First-principles data

transition-state theory on r2SCAN+rVV10 predicts that the reaction [C6H4FN]H* + Hf(NMe2)4 → [C6H4FN]Hf(NMe2)3* + HNMe2 (Hf(NMe2)4 = tetrakis(dimethylamido)hafnium) at a full inhibitor layer of FC6H4NH2 (bound by FC6H4NH2 + OH* → C6H5NF* + H2O; 3.3 per nm²), less one molecule per cell, on non-crystalline HfO2 with 6.7 surface OH groups per square nanometer (1.19 nm² periodic slab, gas held at 10 Pa) (remark: not checked against measurements; one patch of a glass that a learned potential made; with estimated vibrations) has a log10 of the prefactor of the reaction from the adsorbed state in s⁻¹ at 250 °C of 9.3 and a log10[k(250 °C)/s⁻¹] for the adsorbed precursor state reacting of 1.3.